First-principles data

According to r2SCAN+rVV10, the reaction SiH2Cl2(g) → SiH2Cl* + Cl* (dissociative adsorption) at the two atoms of one dimer (bare Si and bare Si) on Si$_{0.5}$Ge$_{0.5}$(001)-2×1 with co-adsorbed H on surrounding sites (lateral cell area of 2.46 nm²) (remark: one random arrangement of the alloy) has a TS distance between the two Si atoms that become bonded of 3.05 Å, a transition-state interatomic distance of the Cl–Si bond made in the reaction of 2.41 Å, a R(Si-Cl) in the transition-state geometry, bond broken of 2.16 Å and a lower bound on the imaginary vibrational wavenumber of the transition state of 55 cm-1. At the transition-state theory on HSE06-D3(BJ)//r2SCAN+rVV10 level, the reaction O-H* + Ru(tmm)(CO)3 → O-Ru(CO)3(tmm·H)* (Ru(tmm)(CO)3 = tricarbonyl(trimethylenemethane)ruthenium) at a full inhibitor layer of acetylacetone (enol) (bound by Hacac + OH* → C5H7O2* + H2O; 3.6 per nm²), less one molecule per cell, on amorphous Al$_{2}$O$_{3}$ surface with an OH density of 7.2 nm⁻² (1.11 nm² supercell, gas pressure 10 Pa) (remark: not checked against measurements; an unconfirmed saddle; one patch of a glass that a learned potential made; the slab has a lower form; with estimated vibrations) shows an Arrhenius parameter E$_{a}$ for the rate constant from the adsorbed state at 250 °C of 1.91 eV, a log10 of the forward rate constant from the adsorbed state (s⁻¹) at 250 °C of -6.4, a log10 k$_{r}$ (reverse reaction, k$_{r}$ in s⁻¹) at 250 °C of 3.7 and a base-10 logarithm of the per-site forward rate in s⁻¹ at 250 °C, assuming no reverse reaction of -16.4. At the DFT-r2SCAN level, tungsten interstitial migration in GaN (gallium nitride) (path: the lowest for long-range travel within one plane, charge +2) (remark: a rival form or path lies close; not checked against measurements) shows a volume of migration, defined as +∂E$_{m}$/∂p of 0.5 Å^3. According to B2GP-PLYP-D3(BJ)//ωB97X-D3(BJ), O atom elimination from RhOF upon gas-phase electron capture to leave the RhF⁻ anion (remark: not checked against measurements; a ground state's spin is unsure) has an E$_{th}$ (thermochemical, 0 K) of 3.07 eV.